Task: estimate the r2SCAN result for Fe<sub>6</sub>GeSn (space group No. 123).
Answer: largest atom-resolved magnetic moment 2.75 μB, net magnetization 1.74 T, magnitude of the spin polarisation P at the Fermi energy 39 % and min(E<sub>non</sub>-FM) − E<sub>FM</sub> 37 meV per magnetic atom

Q: What does r2SCAN give for MgPr<sub>2</sub>Si<sub>2</sub>(201) (space group No. 127)?
A: The work function is 3.5 eV.

Q: What does r2SCAN give for AsHgO<sub>3</sub>(10-11) (space group No. 162)?
A: The ionization energy is 7.3 eV.

Q: What does derived from a search for surface states (r²SCAN) give for HfMgN<sub>2</sub> (space group No. 141) (remark: may differ on a face or cut of like energy)?
A: The surface-to-bulk band gap ratio (semilocal DFT) is 83 %.

Q: What does r²SCAN+rVV10 give for CdCuGaTe<sub>3</sub> (space group No. 8)?
A: The calculated bandgap is 0.3 eV.

Task: estimate the r2SCAN result for FeI<sub>8</sub>Ni<sub>8</sub>O<sub>48</sub>Pb<sub>7</sub> (space group No. 1).
Answer: ρ 6.60 g/cm^3, energy above the lowest-energy combination of other phases 21 meV/atom and E<sub>coh</sub> 3.67 eV per atom

Task: estimate the HSE06 with spin-orbit coupling result for germanium(II) oxide (space group No. 19).
Answer: minimum direct gap minus fundamental gap from HSE06 with spin-orbit coupling 0.03 eV and decrease in the HSE06 bandgap on including SOC 0.01 eV

Q: What does r2SCAN give for beta1-NiZn(101) (space group No. 123)?
A: The meta-GGA (r2SCAN) adsorption energy for *O is 0.25 eV, the meta-GGA (r2SCAN) adsorption energy for *C is 2.82 eV and the difference in adsorption energies (C minus O) at the r²SCAN level is 2.57 eV.

Task: estimate the r2SCAN result for MoIr3 (space group P63/mmc).
Answer: enthalpy of formation -0.4 eV per atom

Task: estimate the r2SCAN result for Ag2BeSiTe4 (space group I-4).
Answer: cell volume per atom 28 Å3/atom

Q: What does HSE06 give for Bi<sub>3</sub>SbTe<sub>6</sub> (space group No. 11)?
A: The calculated direct gap E<sub>g</sub>^dir is 1.01 eV and the calculated band-gap energy (incl. SOC) is 0.52 eV.

Task: estimate the r2SCAN result for a neutral S vacancy (VS) in Bi<sub>4</sub>IrRh<sub>3</sub>S<sub>4</sub> (space group No. 146).
Answer: net moment change per monovacancy (ΔM<sub>vac</sub>) 0.00 μB

Task: estimate the LDA result for Pt<sub>5</sub>Te<sub>4</sub> (space group No. 14).
Answer: bulk elastic modulus 142 GPa

Q: What does r2SCAN give for HoInTl (space group No. 65)?
A: The enthalpy of formation is -0.5 eV per atom.

Task: estimate the r2SCAN result for YCuAl (space group P-62m).
Answer: ρ 5.22 g/cm^3, energy above the lowest-energy combination of other phases -49 meV/atom, E<sub>coh</sub> 4.36 eV per atom and D(E<sub>F</sub>) 0.60 per eV per atom

Task: estimate the r2SCAN result for AuBiO<sub>2</sub> (space group No. 11).
Answer: ρ 10.37 g/cm^3, energy above the lowest-energy combination of other phases 49 meV/atom and E<sub>coh</sub> 3.66 eV per atom